Calculated properties

KGeH3 (P2_1/m, no. 11) by DFT-HSE06 => mean bond length at the K site for 9-fold coordination 2.924 angstrom
KRbSe2O8F2 (P1, no. 1) by DFT-PBEsol => mean bond length at the K site for 9-fold coordination 2.966 angstrom